Within LAK with a full core hole on r2SCAN geometries, an O atom (neighbours In at 2.03 Å (which has 5 O), In at 2.09 Å (6 O), In at 2.16 Å (4 O); 3.35 Å from the defect) at an O vacancy (charge 0; the missing O was bonded to 3 In and 1 Ga; nearest metals In at 1.7 Å, Ga at 1.8 Å, In at 2.4 Å, In at 2.6 Å and Zn at 3.3 Å) in a-InGaZnO₄ at a low density of 5.53 g/cm³ (1 eV line broadening, absolute energy scale set by the measured peak of ZnO) (remark: such values missed their lab check; a learned potential made the glass) is found to have an onset of the O K-edge absorption (where the cross-section reaches 0.25 Mb) of 531.22 eV, a centroid of the O K-edge absorption (over 528 to 548 eV) of 538.36 eV, a peak energy of the O K-edge absorption (1st of 3 peaks) of 532.9 eV, a peak energy of the O K-edge absorption (2nd of 3 peaks) of 540.3 eV and a peak energy of the O K-edge absorption (3rd of 3 peaks) of 542.1 eV. Within LAK with a full core hole on r2SCAN geometries, an O atom (neighbours Ga at 1.90 Å (which has 4 O), Zn at 1.92 Å (4 O), Zn at 2.03 Å (4 O), Zn at 2.09 Å (5 O)) in amorphous oxide with a metal composition of In:Ga:Zn = 1:3:6 (undefected host, quenched structure no. 3, broadening width 1 eV, energies corrected to reproduce the experimental peak in ZnO) (remark: such values missed their lab check; a learned potential made the glass) is found to have an onset of the O K-edge absorption (where the cross-section reaches 0.25 Mb) of 532.18 eV, a centroid of the O K-edge absorption (over 528 to 548 eV) of 538.67 eV, a peak energy of the O K-edge absorption (1st of 3 peaks) of 534.2 eV, a peak energy of the O K-edge absorption (2nd of 3 peaks) of 537.4 eV and a peak energy of the O K-edge absorption (3rd of 3 peaks) of 539.7 eV. Within LAK with a full core hole on r2SCAN geometries, an O atom (of a hydroxyl; neighbours Ga at 1.90 Å (which has 4 O), Zn at 2.04 Å (4 O); H at 0.981 Å; 0.98 Å from the defect) at interstitial H (charge +1; as a hydroxyl; nearest metals Ga at 2.4 Å, Zn at 2.6 Å, In at 2.6 Å, Ga at 3.1 Å and Ga at 3.5 Å) in amorphous oxide with a metal composition of In:Ga:Zn = 1:1:4 (1 eV line broadening, absolute energy scale set by the measured peak of ZnO) (remark: such values missed their lab check; a learned potential made the glass) is found to have an onset of the O K-edge absorption (where the cross-section reaches 0.25 Mb) of 533.77 eV, a centroid of the O K-edge absorption (over 528 to 548 eV) of 539.27 eV, a peak energy of the O K-edge absorption (1st of 3 peaks) of 536.0 eV, a peak energy of the O K-edge absorption (2nd of 3 peaks) of 538.4 eV and a peak energy of the O K-edge absorption (3rd of 3 peaks) of 546.8 eV. Within r2SCAN with a full core hole, an O atom (neighbours Zn at 2.07 Å (which has 5 O), Zn at 2.09 Å (4 O), In at 2.12 Å (6 O), In at 2.18 Å (6 O)) in amorphous In-Zn-O with In:Zn = 1:1 (undefected host, quenched structure no. 4, broadening width 1 eV, energies corrected to reproduce the experimental peak in ZnO) (remark: such values missed their lab check; a learned potential made the glass) is found to have an onset of the O K-edge absorption (where the cross-section reaches 0.25 Mb) of 531.59 eV, a centroid of the O K-edge absorption (over 528 to 548 eV) of 538.22 eV, a peak energy of the O K-edge absorption (1st of 4 peaks) of 533.7 eV, a peak energy of the O K-edge absorption (2nd of 4 peaks) of 534.9 eV, a peak energy of the O K-edge absorption (3rd of 4 peaks) of 539.0 eV and a peak energy of the O K-edge absorption (4th of 4 peaks) of 542.0 eV. An O atom (of a hydroxyl; neighbours In at 2.24 Å (which has 5 O), In at 2.33 Å (6 O), In at 2.37 Å (6 O), Zn at 2.49 Å (5 O); H at 0.972 Å; 0.97 Å from the defect) at interstitial H (charge +1; as a hydroxyl; nearest metals Zn at 2.5 Å, In at 2.7 Å, Zn at 2.7 Å, In at 2.8 Å and Zn at 2.8 Å) in amorphous oxide with a metal composition of In:Ga:Zn = 3:1:1 (1 eV line broadening, absolute energy scale set by the measured peak of ZnO) was studied in r2SCAN with a full core hole (remark: such values missed their lab check; a learned potential made the glass), where its onset of the O K-edge absorption (where the cross-section reaches 0.25 Mb) equals 533.41 eV, its centroid of the O K-edge absorption (over 528 to 548 eV) equals 539.07 eV, its peak energy of the O K-edge absorption (1st of 2 peaks) equals 535.3 eV and its peak energy of the O K-edge absorption (2nd of 2 peaks) equals 538.7 eV. Within r2SCAN with a full core hole, an O atom (neighbours In at 2.03 Å (which has 5 O), In at 2.05 Å (6 O), In at 2.08 Å (6 O)) in amorphous oxide with a metal composition of In:Ga:Zn = 3:1:2 (undefected host, quenched structure no. 3, broadening width 1 eV, energies corrected to reproduce the experimental peak in ZnO) (remark: such values missed their lab check; a learned potential made the glass) is found to have an onset of the O K-edge absorption (where the cross-section reaches 0.25 Mb) of 531.74 eV, a centroid of the O K-edge absorption (over 528 to 548 eV) of 538.44 eV, a peak energy of the O K-edge absorption (1st of 3 peaks) of 533.7 eV, a peak energy of the O K-edge absorption (2nd of 3 peaks) of 539.2 eV and a peak energy of the O K-edge absorption (3rd of 3 peaks) of 544.8 eV. An O atom (neighbours Ga at 1.82 Å (which has 5 O), In at 2.04 Å (6 O), In at 2.13 Å (6 O)) in amorphous In-Ga-O with In:Ga = 1:1 (defect-free melt-quenched model 2, after rearrangement to a lower-energy configuration, 1 eV broadening, energies calibrated against the measured peak of ZnO) was studied in r2SCAN with half a core hole (remark: such values missed their lab check; a learned potential made the glass), where its onset of the O K-edge absorption (where the cross-section reaches 0.25 Mb) equals 532.14 eV, its centroid of the O K-edge absorption (over 528 to 548 eV) equals 538.85 eV, its peak energy of the O K-edge absorption (1st of 2 peaks) equals 534.6 eV and its peak energy of the O K-edge absorption (2nd of 2 peaks) equals 538.4 eV.